Simulation summary

Calculations on thermal ALD of ruthenium films on Ru(101̄5) from RuO₄, with H₂ as the second reactant (doses: 10 Pa for 2 s then 100 Pa for 10 s, with 5 s purges) with a mean-field microkinetic model on optB88-vdW//rev-vdW-DF2 (worse than guessing on published processes) (remark: this model missed its lab check; every site acts as a step edge in the model; self-limited growth; the precursor alone deposits more if its residues can form a compound) yield a net growth per cycle (GPC) of Ru at 400 °C of 4.1 atoms/nm².